DFT results

r2SCAN predicts that KLaF4 (space group Cm) has a density of 4.55 g/cm³, an energy above competing phases of -33 meV/atom and a cohesive energy of 5.40 eV/atom.
r2SCAN gives YBe2Al2 (space group I4/mmm) a formation energy of -0.35 eV/atom.
isotropic Eliashberg theory in PBEsol predicts that cubic ZrMo3Tc4 (space group Im-3m, cubic) has a superconducting temperature by isotropic Eliashberg theory of 10.4 K.
r²SCAN+rVV10 gives rhombohedral TlInTe (space group R-3m, rhombohedral) a density of 7.67 g/cm³, a cohesive energy of 2.78 eV/atom and a states at Fermi level of 0.347 per eV per atom.